α-cristobalite SiO2(101) with 4.9 single silanols per nm², etch step (*O)3Si(OH) + COF2(g) → (*O)3SiF + COF(OH)(g) (COF2 replacing OH), 1.63 nm² cell by transition-state theory on ωB97M-V//r2SCAN+rVV10 with a CCSD(T) cluster correction (remark: r2SCAN+rVV10 missed its lab check on barriers) => base-10 logarithm of the forward rate per unoccupied site in s⁻¹, from the gas at 1 Torr, 25 °C -17.5, base-10 logarithm of the forward rate per unoccupied site in s⁻¹, from the gas at 1 Torr, 250 °C -10.1, base-10 logarithm of the forward rate per unoccupied site in s⁻¹, from the gas at 1 Torr, 600 °C -5.9, log10 k (k in s⁻¹) at 25 °C, starting from the adsorbed state -12.7, log10 k (k in s⁻¹) at 250 °C, starting from the adsorbed state -2.6, log10 k (k in s⁻¹) at 600 °C, starting from the adsorbed state 2.7
Si(111), with one Br on each top Si atom, etch step (*Si)3SiBr + HF(g) → (*Si)3SiF + HBr(g) (HF replacing Br), 1.15 nm² cell by transition-state theory on HSE06-D3(BJ)//r2SCAN+rVV10 with a CCSD(T) cluster correction (remark: r2SCAN+rVV10 missed its lab check on barriers; a higher saddle may lie on the way) => log10 of the forward rate per vacant site (s⁻¹) from the gas at a reactant partial pressure of 1 Torr and 25 °C -28.1, log10 of the forward rate per vacant site (s⁻¹) from the gas at a reactant partial pressure of 1 Torr and 250 °C -15.0, log10 of the forward rate per vacant site (s⁻¹) from the gas at a reactant partial pressure of 1 Torr and 600 °C -7.9, log₁₀ of the surface reaction rate constant k (s⁻¹) from the adsorbed state at 25 °C -21.7
Si0.5Ge0.5(100)-(2×1), with one H on each dimer atom, etch step (*Ge)2(*SiH)GeH + HF(g) → (*Ge)(*SiH)GeHF + *GeH (HF breaking the Ge-Ge back bond), 1.22 nm² cell by transition-state theory on rev-vdW-DF2//r2SCAN+rVV10 (remark: r2SCAN+rVV10 missed its lab check on barriers; one random arrangement of the alloy) => base-10 logarithm of the forward rate per unoccupied site in s⁻¹, from the gas at 1 Torr, 25 °C -19.2, base-10 logarithm of the forward rate per unoccupied site in s⁻¹, from the gas at 1 Torr, 250 °C -9.6, base-10 logarithm of the forward rate per unoccupied site in s⁻¹, from the gas at 1 Torr, 600 °C -4.4, log10 k (k in s⁻¹) at 25 °C, starting from the adsorbed state -12.8, log10 k (k in s⁻¹) at 250 °C, starting from the adsorbed state -2.3